When SrFe2Sn2 (Pmmn) is calculated with r²SCAN, the calculated energy gap is 0.0 eV.

When CaSr₃Si₈ (R32) is calculated with r²SCAN, the calculated energy gap is 0.0 eV.

When C₁₀H₄O₄Pb (P1̄) is calculated with HSE06, the calculated energy gap is 3.8 eV.

We ran HSE06 on SnGa₅La₃O₁₄ (P321) and found that its calculated energy gap is 5.2 eV. Experiment gives it a band gap of 4.6 eV (langasite family).

We ran HSE06 on Ac₂DyTl₃Te₆ (C2/m) (remark: 4f levels left out) and found that its calculated energy gap is 1.5 eV.

When Fe3Ir5 (Cmmm) is calculated with r²SCAN, the calculated energy gap is 0.0 eV.

When NiCr₂V₃P₆O₂₄ (P1) is calculated with r²SCAN+U, the calculated energy gap is 0.5 eV.

We ran HSE06 on KICl₄ (I4/mcm) and found that its calculated energy gap is 3.4 eV.

When SnRhRuMn (F4̄3m) is calculated with HSE06, the calculated energy gap is 0.0 eV.

When NaKCsCl₃ (P2₁/m) is calculated with HSE06, the calculated energy gap is 6.1 eV.

When WKCl₆ (C2/c) is calculated with HSE06, the calculated energy gap is 1.4 eV.

When GaZnNb₄C₂ (P6̄m2) is calculated with r²SCAN, the calculated energy gap is 0.0 eV.

We ran HSE06 on MgTeO₃ (Pnma) and found that its calculated energy gap is 4.7 eV.

We ran r²SCAN+rVV10 on UCaTl₂Se₄ (P2/m) and found that its calculated energy gap is 0.4 eV.

We ran HSE06 on GaLaBaO₄ (P2₁2₁2₁) and found that its calculated energy gap is 5.7 eV.

When ZnAuTi₂ (P4/mmm) is calculated with r²SCAN, the calculated energy gap is 0.0 eV.

When GeRuS (Pmn2₁) is calculated with GW (G0W0@r²SCAN), the calculated energy gap is 1.0 eV.

We ran HSE06 on AlMnCa₂O₆ (P2₁/c) and found that its calculated energy gap is 0.0 eV.

We ran GW (G0W0@r²SCAN) on Sr3GeN3 (R-3) and found that its calculated energy gap is 0.9 eV.

When CuCdF6 (R-3) is calculated with r²SCAN, the calculated energy gap is 0.0 eV.

We ran HSE06 on K3Np2PuS6 (C2/m) and found that its calculated energy gap is 1.4 eV.

When Tm₂BaS₄ (Pnma) is calculated with HSE06 (remark: 4f levels left out), the calculated energy gap is 2.6 eV.

When TaK₃O₄ (I4̄2m) is calculated with HSE06, the calculated energy gap is 5.0 eV.

We ran HSE06 on SeAt (P1̄) and found that its calculated energy gap is 1.3 eV.

When ThSrRb₂S₄ (P2/m) is calculated with HSE06, the calculated energy gap is 3.2 eV.

When NpInAgS₄ (Imma) is calculated with HSE06, the calculated energy gap is 2.0 eV.

When GaY₅S₅ (C2/m) is calculated with HSE06, the calculated energy gap is 0.0 eV.

When TiCu₃Br₂F₆ (C2/m) is calculated with r²SCAN+U, the calculated energy gap is 0.0 eV.

When BaH₄Se₃ (Pmc2₁) is calculated with r²SCAN+rVV10, the calculated energy gap is 3.4 eV.

We ran r²SCAN on Pt₄Sr₂As₃ (I4̄m2) and found that its calculated energy gap is 0.0 eV.

When NaPuO2(CO3) (P63/mmc) is calculated with r²SCAN, the calculated energy gap is 2.1 eV.

We ran HSE06 on VAsO₂Br (P2₁/m) and found that its calculated energy gap is 3.6 eV.